Calculated properties

Sc_Hf–N_O in orthorhombic hafnium dioxide (Pca21, #29) (charge +1, spin 1/2, on the O site with 3 Hf at a mean 2.10 Å, about C1 symmetry, nucleus: O with 3 Hf at 2.04 to 2.13 Å, 2.56 Å from the atom with the most spin) was studied in r²SCAN on HSE06 geometries (remark: the electron may be partly the host's own; in a test radical the isotropic part was over 25% off the all-electron value), where its ¹⁷O hyperfine coupling (A_xx + A_yy + A_zz)/3 equals -11.5 MHz and its anisotropic part b of the ¹⁷O hyperfine interaction (A∥ = a_iso + 2b) equals -5.89 MHz. Within harmonic transition-state theory on rev-vdW-DF2, the reaction Rh(MeCp)(chd)* → Rh(chd)* + (MeCp)* on Rh(211) precovered with 1.7 (MeCp) per nm² (1.78 nm² cell, chd: 1,3-cyclohexadiene) (remark: this method missed its lab check on clean surfaces' barriers; an adsorbed state may be short-lived; the layer has a lower arrangement that the search missed; the barrier may be far too high, as the top wasn't joined to the reactant; no saddle, as the path falls straight to the products; may be too fast, as any rise to the separated fragments isn't counted) is found to have a log10(k_f/s⁻¹) at 200 °C of 8.9, a log10(k_f/s⁻¹) at 300 °C of 9.5 and a log10(k_f/s⁻¹) at 400 °C of 10.0. subsurface F_i in NiAl(100) (Al termination) (F coverage 10.6 atoms/nm² (7 per cell), most weakly bound atom at its most stable subsurface site within 2.15 Å of the surface, the rest staying adsorbed) was studied in BEEF-vdW on rescaled rev-vdW-DF2 geometries (remark: the same calculation in rev-vdW-DF2 missed its lab check on pure metals; reference state: metastable, as a structure with a displaced host atom lies lower), where its energy relative to the adsorbed state F* equals 1.85 eV. Within r²SCAN ΔSCF, Ge on Al's site next to Hf on Al's site in wurtzite AlN (P63mc) (charge -2, atom: Hf with 4 N at 2.01 to 2.29 Å and 1 Ge at 2.47 Å, part of the defect) (remark: such values missed their lab check, which had only other elements; the frozen core may make Hf's shifts 10 to 20% too large) is found to have a ΔE_B(Hf 4f) relative to Hf_Al (q = +1) of -3.53 eV, an initial-state contribution to the Hf 4f core-level shift relative to substitutional Hf on the Al site in charge state +1 of -2.88 eV and a final-state screening term in ΔE_B(Hf 4f) relative to Hf_Al(q = +1) of -0.65 eV. Within DD-PBE0 on HSE06 geometries, Ta_Zr–Sr_Zr in monoclinic zirconium oxide (charge 0, spin 1/2, about C1 symmetry, nucleus: Zr with 7 O at 2.04 to 2.24 Å, 3.13 Å from the atom with the most spin) (remark: this charge is never the stable one; the isotropic part lacks core polarization) is found to have a ⁹¹Zr dipolar hyperfine term T (A∥ = a_iso + 2T) of 0.16 MHz. the surface reaction SiHCH3(a) → CH3(a) + SiH(a) on (Sc,Si)-terminated ScSi(010) in the c < a < b axis convention was studied in harmonic transition-state theory on r²SCAN+rVV10//rev-vdW-DF2 (remark: the same calculation in rev-vdW-DF2 missed its lab check on barriers), where its log10(k_f/s⁻¹) at 200 °C equals 8.0, its log10(k_f/s⁻¹) at 300 °C equals 9.0, its log10(k_f/s⁻¹) at 400 °C equals 9.6 and its log10 k_b (s⁻¹ per site, unit coverages) at 300 °C equals 4.7. The etch step (*Ge)(*Si)(*SiF)GeF + HF(g) → (*Ge)(*SiF)GeF2 + *SiH (HF breaking the Ge-Si back bond) on Si0.5Ge0.5(100)-(2×1), with one F on each dimer atom (at the Ge that starts bonded to F at 1.75, Si at 2.40, Si at 2.47 and Ge at 2.44 Å, whose 2.40 Å bond breaks, 1.22 nm² cell) was studied in rev-vdW-DF2//r²SCAN+rVV10 (remark: r2SCAN+rVV10 missed its lab check on barriers; one random arrangement of the alloy), where its reaction barrier measured from the adsorbed initial state equals 1.74 eV, its barrier height relative to the separated reactants equals 1.23 eV and its reverse activation barrier equals 1.20 eV. the HF-containing peracetic acid (aq) oxidation of the Ge-Si bond of Ge(OH)3-SiH3 (SiGe cluster model) (3 more explicit waters, c(etchant) = 1 mol/L, etchant preassembled, oxidation in multiple steps) was studied in ωB97M-V/SMD//B3LYP-D4 (remark: this method missed its lab check; no saddle was found, so a constrained structure stands in for it), where its Gibbs energy of the fifth transition state relative to the separated reactants (Si-O forms, 25 °C) equals -23.4 kJ/mol and its Gibbs energy of the seventh transition state relative to the separated reactants (Si-F breaks and H transfer, 25 °C) equals 16.6 kJ/mol. The reaction Fe(CH3CN)* + 2 Cl* → Fe vacancy + FeCl2(CH3CN)(g) at a top Fe atom (originally bonded to 5 Cl) on FeCl2 surface with (10-14) orientation (periodic surface cell, 1.50 nm² in area) was studied in HSE06-D3(BJ)//r²SCAN+rVV10 (remark: not checked against measurements; includes a rearrangement of the surface; the vacancy's form may be peculiar to r2SCAN+rVV10), where its desorption energy (E_des) of the etch product equals 3.36 eV. Within transition-state theory on r²SCAN+rVV10, the reaction Si-C + HBr → Si-Br + H-C of one molecule with one Si-C bond in organosilicate glass (SiCOH) with CH2 as a quarter of its bridges (modelled as Si32C16O48H32) (at one 1.85 Å bond picked as typical, with the attacked Si bonded to 2 O and 2 C, and the leaving C to 2 H and 2 Si at angles of 109°, 109° and 110° to the bond) (remark: not checked against measurements; the glass is a bond-switching model; no tunnelling or back reaction) is found to have a log10 prefactor (s⁻¹, incl. ZPE term, 25 °C) of 12.8, a lg k at 400 °C (rate constant k in s⁻¹, reactant molecule already beside the bond) of 3.7, a log10 per-bond rate (s⁻¹, equilibrated with 1 bar of gas, 400 °C) of -6.1, a log10 prefactor (s⁻¹, incl. ZPE term, 400 °C) of 12.8, a lg k at 900 °C (rate constant k in s⁻¹, reactant molecule already beside the bond) of 7.6 and a log10 per-bond rate (s⁻¹, equilibrated with 1 bar of gas, 900 °C) of -1.2. An O atom (bonded to 2 In and 2 Zn; 3.02 Å from the defect) at an O vacancy (charge 0; the missing O was bonded to 1 Ga and 3 Zn; nearest metals Zn at 1.2 Å, Ga at 1.9 Å, Zn at 2.3 Å, Zn at 2.6 Å and Zn at 3.6 Å) in amorphous In-Ga-Zn oxide (In:Ga:Zn = 2:1:2) was studied in HSE06 on r²SCAN geometries (remark: such values missed their lab check; a learned potential made the glass), where its oxygen-17 quadrupolar coupling C_Q equals 3.73 MHz. single Cd atom on freestanding pristine monolayer PtS2 in the 1T phase (where the atom settles on the sheet) was studied in r²SCAN+rVV10 (remark: this method missed its lab check), where its vertical distance from the sheet midplane equals 3.22 angstrom. Within r²SCAN on HSE06 geometries, Sr_Hf–N_O in hafnium zirconate (Pc, #7) (polar orthorhombic phase, Hf and Zr in alternate (001) planes, charge 0, spin 1/2, on the O site with 2 Hf and 1 Zr at a mean 2.11 Å, about C1 symmetry, nucleus: O with 2 Zr at 2.06 to 2.18 Å and 1 Hf at 2.13 Å, 2.68 Å from the atom with the most spin) (remark: in a test radical the isotropic part was over 25% off the all-electron value) is found to have a ¹⁷O hyperfine coupling (A_xx + A_yy + A_zz)/3 of -12.5 MHz and an anisotropic part b of the ¹⁷O hyperfine interaction (A∥ = a_iso + 2b) of -5.43 MHz. Within PBEsol on r²SCAN geometries, Zn_i migration in cubic trimolybdenum silicide (Pm-3n, #223) (remark: not checked against measurements) is found to have an E_m (3D) of 1.10 eV and a dissolution energy of Zn at the rate-limiting saddle point (reference: bulk zinc) of 7.09 eV. Within r²SCAN+rVV10, a single adatom of Sn at a step of type A (square microfacet) on Ni(111) (remark: this method missed its lab check on barriers) is found to have a diffusion barrier for hops on the terrace above the step of 0.109 eV, a step-edge diffusion barrier (hopping along the step's foot) of 0.276 eV, an E_hop for descent over the step (from the upper edge) of 0.426 eV, a Schwoebel barrier for hopping over the step edge (descent saddle less terrace saddle) of 0.475 eV, a push-out barrier for step descent, from the upper edge of 0.563 eV and an excess energy of the exchange-descent transition state over the terrace-diffusion transition state of 0.612 eV. Within PBEsol ΔSCF on r²SCAN+rVV10 geometries, a C atom (in a molecule with no bond to the surface; bonded to 3 H and O) of intact adsorbed Hf(MeCp)2Me(OMe) on β-Si3N4(0001) with 6.0 NH2 and 6.0 NH per nm² (coverage 0.67 per nm²) (remark: its lab check passed, but had no case like this) is found to have a C 1s BE (vs. E_vac of the adsorbate-free surface, one-point calibration to experiment) of 290.33 eV. a shorted capacitor of polar (Pca21) Hf0.5Zr0.5O2 (001) between RuAl(110) electrodes (8 cation planes thick, ordered alloy, CsCl-type RuAl strained to fit the film, abrupt single-domain model, polarization counted from cubic fluorite, with 1 O added for each outermost cation at its top interface, polarized away from the top interface) was studied in LDA on r²SCAN+rVV10 geometries (remark: the same calculation in HSE06 missed its lab check; an electrode reconstructed), where its conduction-band offset from the electrode Fermi level (P away from the interface) equals 1.38 eV, its electron SBH at the interface on the head side of the polarization vector equals 1.44 eV, its depth of the valence-band maximum below the electrode Fermi level (P away from the interface) equals 2.62 eV and its hole barrier Φ_h at the interface with positive bound polarization charge equals 2.56 eV. Within r²SCAN+rVV10, Na-doped monoclinic Hf0.5Zr0.5O2 (P21/c) with Na on 6.25% of cation sites and charge-compensating vacancies on 4.69% of O sites (zero pressure, one Hf15Zr15Na2O61 SQS) is found to have an effective coordination number of oxygen of 3.4 and a mean bond length at O sites of 2.129 angstrom. Within PBEsol + non-self-consistent spin-orbit coupling on rescaled r²SCAN geometries, a free-standing 1.73 nm thick (111) film of AuAl2 (Fm-3m) (15 atomic layers, both faces Al-terminated and cut 0.87 Å above the next Au layer, 300 K, current along [10-1]) (remark: not checked against measurements) is found to have a ballistic conductance per unit width for a Fermi level shift of -0.2 eV of 12.5 G₀/nm, a ballistic conductance per unit width for a Fermi level shift of -0.1 eV of 13.0 G₀/nm, a ballistic conductance per unit width for a Fermi level shift of +0.1 eV of 11.7 G₀/nm and a ballistic conductance per unit width for a Fermi level shift of +0.2 eV of 11.6 G₀/nm. Au on Ga's site in beta-Ga2O3 (C2/m) (octahedral Ga site, neutral, averaged over directions) was studied in r²SCAN + T-matrix and Boltzmann transport (remark: this method missed its lab check), where its defect density threshold for 10% suppression of κ_ph at T = 300 K equals 3.4e+19 per cm³ and its defect density threshold for 50% suppression of κ_ph at T = 300 K equals 5.7e+20 per cm³. Within RPBE//r²SCAN+rVV10, the reaction Cu(CNCH3)* + CNCH3(g) → Cu(CNCH3)2* at a top Cu atom (originally bonded to 4 Cl) on CuCl2(001) (1.67 nm² cell) (remark: not checked against measurements; a lower magnetic state may exist; a state may be metastable; a structure isn't fully relaxed; another spin state is close in energy; includes a change of distant moments; its electronic state is in doubt) is found to have a ΔE of ligand uptake of 0.37 eV. Within r²SCAN, Va_Si–B_C in 4H-carborundum (hexagonal (h) Si site and quasicubic (k) C site, spin moment 1 μB (q = +2) and 0 μB (q = +1), metastable at q = +1) (remark: it has rearranged away from the named sites; a lower state was found; one charge is never the lowest (negative U); the same atoms are lower as another defect; from an extrapolated curve; such barriers missed their lab check, and real ones can be far lower) is found to have an electron capture barrier E_b (classical, CCD, initial charge state q = +2) of 1.82 eV. rock-salt AlN co-doped with 8.33 at.% Sr and 8.33 at.% Sn (cation basis) (zero pressure, one Al40Sr4Sn4N48 SQS) was studied in r²SCAN+rVV10, where its effective coordination number of aluminum equals 5.3, its mean bond length at Al sites equals 2.036 angstrom, its effective coordination number of tin equals 5.7, its mean bond length at Sn sites equals 2.151 angstrom, its effective coordination number of strontium equals 5.9 and its mean bond length at Sr sites equals 2.363 angstrom. Within harmonic transition-state theory on rev-vdW-DF2, the reaction Cu(CH3CH(CH2)CH3)* + H* → Cu* + CH3CH(CH3)CH3* on Al/Cu-terminated η2-CuAl(001) (axes b < c < a) (remark: this method missed its lab check on barriers; a lower minimum lies just before the saddle) is found to have a log10 k_fwd (s⁻¹ per site, unit coverages) at 200 °C of 1.3, a log10 k_fwd (s⁻¹ per site, unit coverages) at 300 °C of 3.4 and a log10 k_fwd (s⁻¹ per site, unit coverages) at 400 °C of 4.9. F-doped GaN (P63mc, 6.25% of N sites substituted, 2.7×10²¹ cm⁻³) (neutral-dopant supercell, cell held at the pristine r2SCAN lattice, mirror-only site symmetry, spin-orbit coupling omitted) was studied in TASK on r²SCAN geometries (remark: not checked against measurements; another form is close in energy, and other methods may prefer it), where its computed mean energy of the in-gap dopant band (VBM = 0) equals 1.52 eV, its computed E_min − E_VBM for the impurity band in the gap equals 0.69 eV, its computed in-gap impurity band maximum above the valence band edge equals 1.91 eV, its degree of filling of the impurity band in the forbidden gap equals 100 %, its projection of the in-gap impurity band onto the F atom equals 10 % and its in-gap IB weight on the NN atoms of F equals 45 %. Within PBEsol + non-self-consistent spin-orbit coupling on rescaled r²SCAN geometries, a freestanding 2.4 nm thick membrane with (0001) surface orientation, made of hexagonal tantalum disilicide (P6222, #180) (11-monolayer film, J ∥ [10-10], 300 K) (remark: not checked against measurements) is found to have a width-normalized ballistic conductance of 11.9 G₀/nm, a ballistic conductance per unit cross-sectional area of 0.386 ×10¹⁵ S/m², a conductance per unit cross section relative to bulk in the ballistic limit of 1.07 and an electrical conductivity normalized to the bulk value for the same constant relaxation time of 0.718. Within HSE06, Cl on O's site in amorphous Ga-Zn oxide (Ga:Zn = 2:1) (mean over 3 sites with 3 Ga around the replaced O) (remark: a learned potential made the glass; not checked against measurements) is found to have a Fermi level, counted upwards from the conduction band minimum, at which the ion takes two electrons and parts into a neutral O vacancy and a distant ion (charge +1) of -0.03 eV. Within HSE06-D3(BJ)//r²SCAN+rVV10, the reaction F* + H* → HF(g) (recombinative desorption) at neighbouring atoms of two dimers in one row (Ge-F and Sn-H) on H/Ge(001)-(2×1), H-covered everywhere but the reaction site (slab model with a 2.56 nm² lateral cell) (remark: not checked against measurements) is found to have a reaction energy to the separated products of 1.48 eV, a reaction energy to the adsorbed products, before desorption of 1.17 eV and a desorption energy of the gas-phase product of 0.31 eV. Within ωB97X-D3(BJ), the gas-phase protolysis Ti(N(CH3)2)3Cp + N2H4 → Ti(N(CH3)2)3(NH2NH) + CpH is found to have an activation entropy at 298 K and 1 bar relative to the separated reactants on the singlet surface of -165.2 J/(mol K) and a ΔZPVE from the separated reactants to the singlet TS of -14.1 kJ mol⁻¹. the SiHCl3* → SiCl3* + H* step on Si-terminated t-WSi2(112) at a CO precoverage of 9.6 nm⁻² (slab area 1.24 × 10⁻¹⁴ cm² per cell) was studied in harmonic transition-state theory on r²SCAN+rVV10//rev-vdW-DF2 (remark: the same calculation in rev-vdW-DF2 missed its lab check on clean surfaces' barriers; the layer has a lower arrangement that the search missed; the barrier may be far too high, as the path may not begin at the reactant's lowest pose; the saddle has no imaginary mode on a rigid slab; a structure isn't fully relaxed; the surface itself rearranges; counts from the reactant's rearranged layer; the top may be too high, as its layer is in a higher form than the reactant's; the search may have missed a lower arrangement of the layer; may include a further rebuilding of the surface; the layer is metastable; the saddle is mainly another motion than the bond's breaking; may be too fast, as any rise to the separated fragments isn't counted), where its log10 of the unblocked reaction probability per gas-surface encounter at 300 °C (no blocking by the layer) equals -14.6. Within r²SCAN+rVV10, the reaction AsHC(CH3)3* → AsH2* + CH2C(CH3)2(g) (β-hydride elimination; the group's β H atom goes to the As atom that bore the alkyl) at the two atoms of one dimer (Si-AsHC(CH3)3 and Si-H) on H/Si(001)-(2×1), H-covered everywhere but the reaction site (slab model with a 2.36 nm² lateral cell) is found to have a product-state bond length of the newly formed H–As bond of 1.52 angstrom. Within r²SCAN, an O atom (bonded to 3 Ga; 3.15 Å from the defect) at interstitial H (charge -1; as H on metal; nearest metals Ga at 1.6 Å, Ga at 2.6 Å, Ga at 2.7 Å, Ga at 2.8 Å and Zn at 2.9 Å) in gallium zinc oxide (amorphous, 5 Ga per 1 Zn) (remark: not checked against measurements; a learned potential made the glass; usually not the lowest form at this charge; without the cell's charged background, about 0.2 eV higher per unit of positive charge; with the core hole its sign may differ) is found to have an initial-state O 1s core-level shift (CLS) from the mean O binding energy in the defect-free film of 0.30 eV and a ΔE_B(O 1s, initial state) with respect to the same site in the defect-free cell of 0.05 eV.